Simulation summary

Zn2CoMn9N12 (P3m1, #156)
functional: DFT-r2SCAN
shear modulus: 43 GPa
Young's modulus: 118 GPa

Mg2AlF7 (C2/m, #12)
functional: DFT-r2SCAN
bulk modulus: 59 GPa

Cu2ZnBr4 (I-42m, #121)
functional: an optimally tuned hybrid (PBE-based)
tuned share of exact exchange at short range: 31.4 %
spread of the Wannier function that it's tuned on: 2.47 Å²

MgGa3GeN5 (C222_1, #20)
functional: DFT-HSE06
calculated least direct gap: 3.29 eV
calculated band gap with spin-orbit coupling: 3.29 eV

As2Se2O7 (100) (Imm2, #44)
functional: r2SCAN+rVV10
surface energy: 0.36 J/m²

Mg2GaSbTe2 (P3m1, #156)
functional: G₀W₀@r2SCAN (with r2SCAN's spin-orbit coupling added)
calculated least direct gap by G0W0 with spin-orbit coupling: 1.09 eV
calculated excess of the least direct gap over the band gap by G0W0 with spin-orbit coupling: 0.00 eV

KCuO2 (Cmcm), temperature: 300
functional: Boltzmann equation in r2SCAN+U
mean lattice thermal conductivity at 300 K by the Boltzmann equation in r2SCAN+U: 6.20 W/(m K)
lattice thermal conductivity in r2SCAN+U at 300 K in the worst direction: 2.04 W/(m K)
ratio of the lattice thermal conductivity in r2SCAN+U at 300 K in the best direction to that in the worst: 6.5
mean width of the phonons, as a share of their frequency, in r2SCAN+U at 300 K: 2.5 %
share of the lattice thermal conductivity that is tunnelling between modes at 300 K by the Boltzmann equation in r2SCAN+U: 4.11 %

B6TeO12 (011) (Pnnm, #58)
functional: DFT-r2SCAN
remark: may be polar
surface energy: 0.77 J/m²